Calculated properties

Within r²SCAN+D3(BJ), monoclinic ordered Cd0.5Hg0.5O (P2_1/c) ((2+2) SL) is found to have a density of 10.05 g/cm³, a mean distance to the nearest neighbour of 2.217 Å, a lattice constant a of 10.19 Å, a lattice constant b of 3.353 Å, a lattice constant c of 6.672 Å and a β of the conventional cell of 90.28 °.